Simulation summary

formula & space group & method & heat of formation [eV atom⁻¹] \\
\hline
BaPdAg2 & R-3m & r2SCAN+SOC & -0.27 \\